[r²SCAN] dolomite-type SrMg(CO3)2: electronic permittivity by r2SCAN = 2.63
[r²SCAN] trigonal HgCd2Te3 (space group P3m1): electronic permittivity by r2SCAN = 9.65
[r²SCAN] SrCaU2O8 (space group R-3m): electronic permittivity by r2SCAN = 5.63
[r²SCAN] Ba3Ge2B6O16 (space group P-1): electronic permittivity by r2SCAN = 2.99
[r²SCAN] CuCdAlS3 (space group Cm): electronic permittivity by r2SCAN = 6.07
[r²SCAN] rhombohedral ordered MgSe0.2S0.8 (space group R-3m): electronic permittivity by r2SCAN = 5.08
[r²SCAN] rhombohedral ordered PbTe0.5Se0.5 (space group R-3m): electronic permittivity by r2SCAN = 19.71
[r²SCAN] tetragonal Si3As4 (space group I-42m): electronic permittivity by r2SCAN = 12.97